First-principles data

| crystal | space group | case | theory | remark | result |
|---|---|---|---|---|---|
| Ti<sub>2</sub>N | P4<sub>2</sub>/mnm, tetragonal | copper hopping between interstitial positions | r²SCAN | - | magnetic moment of Cu at the transition state 0.0 Bohr magnetons; relaxation volume ΔV<sub>rel</sub> at the transition state 10.6 Å³; minimum Cu-Ti distance at the transition state 2.19 angstrom; minimum Cu-N distance at the transition state 2.49 angstrom |
| an isolated pair of neutral B and Mn atoms | - | lowest electronic state found, relative to the separate atoms | scalar-relativistic CCSD(T) | not checked against measurements | E<sub>int</sub> at R = 0.35 Å 750.8 eV; E<sub>int</sub> at R = 0.4 Å 537.3 eV; E<sub>int</sub> at R = 0.45 Å 396.5 eV; E<sub>int</sub> at R = 0.5 Å 296.7 eV; E<sub>int</sub> at R = 0.6 Å 165.8 eV; E<sub>int</sub> at R = 0.7 Å 92.41 eV |
| am-InGaZnO<sub>4</sub> | - | Ga atom (bonded to 5 O; 2.99 Å from the defect) at interstitial H (charge +1; as a hydroxyl; nearest metals In at 2.4 Å, Zn at 2.5 Å, Zn at 2.6 Å, In at 2.6 Å and Ga at 2.7 Å) | HSE06 on r²SCAN geometries | such values missed their lab check; a learned potential made the glass | C_Q (e²qQ/h) of ⁷¹Ga -18.7 MHz |
| Cl occupying the oxygen site in amorphous 1:3:6 In-Ga-Zn oxide | - | at an O site originally bonded to Ga at 1.83 Å, Zn at 1.94 Å, Zn at 1.94 Å, Zn at 2.40 Å | HSE | a learned potential made the glass; not checked against measurements; one site in one model | reaction energy E<sub>r</sub> for occupying the vacant O site from ½Cl<sub>2</sub> (charge state going from 0 to +1, electron chemical potential at the CBM, negative if downhill) -1.07 eV; reaction energy E<sub>r</sub> for occupying the vacant O site from ½Cl<sub>2</sub> (charge state going from +2 to +1, electron chemical potential at the CBM, negative if downhill) -1.62 eV |
| the aqueous cleavage of the Si-O bond of Si(OSiH3)F2-OSiH3 (a cluster model of SiO2) by H2PO4⁻ | - | 3 further explicit waters, etchant at 1 mol/L, an alternative to the lowest path found, associative path | PBE0-D3(BJ)/SMD//B3LYP-D4 | this method missed its lab check | largest free energy barrier at 25 °C measured from the reactants or any preceding minimum 43.3 kJ mol⁻¹ |
| the gas-phase dissociative ionization e⁻ + PCl2(NEt2) → PCl2 + NEt2⁺ (rearranged) + 2 e⁻ | - | - | r²SCAN-D4//ωB97X-D3(BJ) | not checked against measurements | thermodynamic energy threshold E<sub>thr</sub> at 0 K 8.02 eV |
| Ruddlesden–Popper (RP) compound Sr<sub>3</sub>Zr<sub>2</sub>O<sub>7</sub> | - | stress-free, space group Cmc21, the ideal Ruddlesden-Popper cell's axes a ≤ b | r²SCAN+rVV10 | not checked against measurements | average polar displacement of Zr along a 0.015 angstrom; average Zr polar off-centering along b 0.015 angstrom; c component of the average Zr polar displacement 0.000 angstrom; polarization estimated from nominal ionic charges 5.4 μC/cm2 |
| low-cristobalite SiO<sub>2</sub>(101) covered with OCH<sub>3</sub> at an areal density of 4.9 nm⁻² | - | surface Si atom (bonded to 4 O; 2.3 Å below the surface's top heavy atom; one of 4 alike) | r²SCAN ΔSCF on r²SCAN+rVV10 geometries | its lab check passed, but had no case like this | Si 2p3/2 binding energy (referenced to the vacuum level, calibrated to one measured line) 107.43 eV; Si 2p3/2 core-level shift with respect to the substrate line -0.18 eV; ΔBE_initial(Si 2p3/2) vs. substrate peak -0.20 eV; Si 2p3/2 final-state shift vs. the substrate line 0.02 eV |
| ZrO<sub>2</sub> | P4<sub>2</sub>/nmc, tetragonal | interstitial nickel | G₀W₀@r²SCAN + r²SCAN relaxation energies | a lower state may be missing; less sure for a partly filled d or f shell; the host's gap may be too narrow; not converged with the cell's size; not checked against measurements | (+/0) level relative to the valence band maximum 4.54 eV |
| Ru(0001), with a quarter layer of O in hcp hollows (2×2) | - | Si atom (in SiH; bonded to H, and to O and 3 Ru of the surface; one of 2 alike) of reacted Si2H6 (split into 2 × SiH2 (on O and Ru) and 2 × H (on Ru)), coverage 0.99 per nm² | r²SCAN ΔSCF on r²SCAN+rVV10 geometries | not checked against measurements; other products may be lower | E<sub>B</sub>(Si 2p3/2) + Φ(adsorbate-free surface) − E<sub>B</sub>(Si 2p3/2, Si bonded to 3 H and Si in Si<sub>2</sub>H<sub>6</sub> gas) -0.66 eV; ΔBE_initial(Si 2p3/2) vs Si bonded to 3 H and Si in gas-phase Si<sub>2</sub>H<sub>6</sub> (adsorbate-free surface WF added) 2.14 eV; screening contribution to the Si 2p3/2 binding energy shift with respect to Si bound to 3 H and Si in gaseous Si<sub>2</sub>H<sub>6</sub> (adsorbate-free surface work function added) -2.80 eV |
| Mo | Im-3m, cubic | helium hopping between interstitial positions, under 1 bar of He, as if the solution stayed dilute and no compound formed | r²SCAN + harmonic transition-state theory | not checked against measurements; rough, as the barrier is comparable to kT | log₁₀[Φ/(atoms m⁻¹ s⁻¹)] at 100 °C -58.1; log₁₀[Φ/(atoms m⁻¹ s⁻¹)] at 400 °C -24.9; log₁₀[Φ/(atoms m⁻¹ s⁻¹)] at 800 °C -9.6 |
| Si<sub>36</sub>N<sub>22</sub>C<sub>28</sub>H<sub>54</sub> model of a-SiCN:H at 39 at% H | - | reaction Si-CH3 + CH3OH → Si-OCH3 + CH4 of one molecule with one Si-CH3 bond, at one 1.87 Å bond picked as typical, with the attacked Si bonded to 1 H and 3 C, and the leaving C to 3 H and 1 Si at angles of 105°, 113° and 114° to the bond | r²SCAN+rVV10 | not checked against measurements; the glass is a bond-switching model | energy of the pre-reaction complex relative to the gas-phase molecule and the bare glass -0.68 eV |
| perovskite SrTiO<sub>3</sub>:Mg,Nb (1 Mg_Ti + 2 Nb_Ti per 4 f.u.) | - | lowest arrangement found, stress-free, space group P1, pseudocubic axes a ≤ b ≤ c | r²SCAN+rVV10 | this method missed its lab check; functionals disagree on how polar it is; the cell is polar, so this may be a frozen ferroelectric's response; omits the quantum motion that keeps real SrTiO3 non-polar | soft-mode frequency (E ∥ a) 48 cm^-1; soft phonon frequency for polarization along b 35 cm^-1; soft-mode frequency along the c axis 35 cm^-1; proportion of the ionic dielectric response along a arising from the soft phonon 0.26; relative contribution of the soft mode to the lattice dielectric constant along b 0.20; soft-mode fraction of the ionic dielectric constant along c 0.11 |
| [TaF<sub>7</sub>]²⁻ dianion in the aqueous phase | - | capped trigonal prismatic, singlet | B3LYP-D4/C-PCM with 12 explicit outer waters | - | average tantalum–fluorine bond length 1.984 angstrom; number of solute–outer water hydrogen bonds with the solute as donor 0.00; no. of H-bonds accepted from outer H₂O 8 |
| Al(CH3)2Cl/IrO<sub>2</sub>(110) (clean surface) | - | coverage 0.83 per nm², intact | r²SCAN+rVV10 | the thin slab distorts; at best metastable, as a reacted form is lower in r2SCAN+rVV10 | distortion energy of the surface on adsorption 0.27 eV; adsorbate distortion energy 1.09 eV; interaction energy (E<sub>int</sub>) of the distorted fragments, adsorbate and surface -4.83 eV; non-local dispersion part of the adsorption energy -0.44 eV |
| 4H-SiC | P6<sub>3</sub>mc, hexagonal | interstitial iron, net spin 3 μB at charge +1 and 2 μB at charge 0, in a metastable form at charge 0 | HISS | such barriers missed their lab check, and real ones can be far lower | classical e⁻ capture barrier (CCD curve crossing, q<sub>initial</sub> = +1) 0.36 eV; E<sub>b</sub> (Marcus), electron capture, q = +1 0.23 eV; classical barrier for hole capture at charge state 0 (configuration-coordinate diagram) 2.39 eV |
| Ta_2 on single-layer MoS<sub>2</sub> | - | lowest form found, unreacted with the surface | r²SCAN+rVV10 | this method missed its lab check; a much lower form may have been missed; rests on an intact structure that is metastable against reacting with the surface | E<sub>b</sub> = [n E<sub>adatom</sub>/slab − E<sub>cluster</sub>/slab − (n − 1) E<sub>slab</sub>]/n 0.75 eV; dissociation energy for loss of one atom as an isolated adatom 1.50 eV; energy per atom relative to the bulk metal 4.47 eV; cluster binding energy per atom with respect to atoms in vacuum (> 0 if bound) 3.83 eV |
| amorphous In-Ga-Zn oxide (In:Ga:Zn = 2:1:1) | - | O atom (bonded to 2 In and 1 Ga; 3.53 Å from the defect) at an O vacancy holding one H (charge -1; as H on metal; the missing O was bonded to 4 In; nearest metals In at 1.9 Å, In at 2.4 Å, In at 2.7 Å, In at 2.9 Å and In at 3.5 Å) | LAK on r²SCAN geometries | such values missed their lab check; a learned potential made the glass; it may ionize in a larger cell; metals trap two of the electrons, and in HSE06 such forms are almost never as stable as charge +1 | ¹⁷O C_Q 4.59 MHz |
| amorphous HfO<sub>2</sub> surface with an OH density of 6.7 nm⁻² | - | reaction OH* + CF3COOH → O2CCF3* + H2O, 1.19 nm² cell, gas at 10 Pa | transition-state theory on optB88-vdW//r²SCAN+rVV10 | not checked against measurements; an upper limit; one patch of a glass that a learned potential made; with estimated vibrations | Arrhenius desorption energy E<sub>des</sub> of the gaseous product, T = 250 °C 0.60 eV; log10[k<sub>des</sub>(product) (s⁻¹)] at 250 °C 10.0 |
| zinc blende AlP | - | antimony at the aluminum position, charge +2, no free-carrier scattering, 1e20 defects/cm³ | HSE06 (partly with r²SCAN force constants) + T-matrix and Boltzmann transport | the same calculation in r2SCAN missed its lab check on dopants that give free carriers; the defect's scattering is probably a little low | mean phonon-defect scattering rate at 1 THz (force-constant perturbation only) 0.018 ns⁻¹; mean phonon-defect scattering rate at 1.5 THz (force-constant perturbation only) 0.12 ns⁻¹; mean phonon-defect scattering rate at 2 THz (force-constant perturbation only) 0.45 ns⁻¹; mean phonon-defect scattering rate at 3 THz (force-constant perturbation only) 3.8 ns⁻¹; mean phonon-defect scattering rate at 4 THz (force-constant perturbation only) 25 ns⁻¹; mean phonon-defect scattering rate at 6 THz (force-constant perturbation only) 17 ns⁻¹ |
| gaseous ZnCl(acac) | - | name: (acetylacetonato)chlorozinc | r²SCAN-D4//ωB97X-D3(BJ) | not checked against measurements | VIE 8.95 eV; adiabatic ionisation energy 8.69 eV; vertical electron affinity (VEA) 0.32 eV; AEA 0.72 eV; vertical detachment energy of the anion 0.96 eV |
| dissociative ionization of gaseous VO(OH) by electron impact to give VO + OH⁺ + 2 e⁻ | - | - | PBE0-D3(BJ)//ωB97X-D3(BJ) | not checked against measurements | thermodynamic energy threshold E<sub>thr</sub> at 0 K 17.22 eV |
| amorphous In-Ga-Zn oxide (In:Ga:Zn = 3:2:1) | - | random atom, defect-free | LAK ΔSCF on r²SCAN geometries | not checked against measurements; a learned potential made the glass | average O 1s BE shift for the 4 sites with 2 In and 1 Ga nearest neighbors (vs. the O mean in the defect-free film) -0.01 eV; average O 1s BE shift for the 3 sites with 3 In and 1 Ga nearest neighbors (vs. the O mean in the defect-free film) 0.07 eV; Zn 2p BE shift vs. the defect-free film's Zn mean (average of 4 sites) -0.02 eV; Zn 2p core-level binding energy shift relative to the Zn average in the defect-free film (minimum over 4 sites) -0.29 eV; highest of 4 site-resolved zinc 2p binding-energy shifts, with the zinc mean in the defect-free film taken as zero 0.25 eV; 1σ spread of the Zn 2p core-level binding-energy shift over 4 sites 0.23 eV |
| YPt<sub>2</sub>Si<sub>2</sub> | P4/nmm, tetragonal | r2SCAN structure | r²SCAN + Boltzmann transport with a constant mean free path | not checked against measurements | relative resistivity change in a transverse magnetic field (orbital effect, averaged over three axes, B times mean free path of 100 T nm) 2.6 %; relative resistivity change in a transverse magnetic field (orbital effect, averaged over three axes, B times mean free path of 1000 T nm) 56 %; ordinary (orbital) longitudinal magnetoresistance averaged over three axes at a field–mean-free-path product of 100 T nm 1.1 %; ordinary (orbital) longitudinal magnetoresistance averaged over three axes at a field–mean-free-path product of 1000 T nm 15 % |